{"formula": "rock-salt ScSe", "sg": "Fm-3m, no. 225", "case": "biaxially strained by -1% in the (001) plane", "xc": "MACE-MPA-0 (machine-learned potential)", "strain energy per atom [meV atom⁻¹]": 2.616, "average in-plane stress (tensile positive) [GPa]": -2.141}
{"formula": "wurtzite CdSe", "sg": "P6_3mc, no. 186", "case": "[11-20] axis strained uniaxially by -1.5%", "xc": "LDA", "strain energy per atom [meV atom⁻¹]": 0.899, "uniaxial stress (+ tensile, − compressive) [GPa]": -0.696}
{"formula": "InHg2AgSe4", "sg": "I-42m, no. 121", "case": "biaxially strained by -3% in the (001) plane", "xc": "LDA", "strain energy per atom [meV atom⁻¹]": 6.836, "average in-plane stress (tensile positive) [GPa]": -1.330}
{"formula": "zinc-blende InSb", "sg": "F-43m, no. 216", "case": "biaxially strained by +1% in the (001) plane", "xc": "r2SCAN", "strain energy per atom [meV atom⁻¹]": 1.173, "average in-plane stress (tensile positive) [GPa]": 0.565}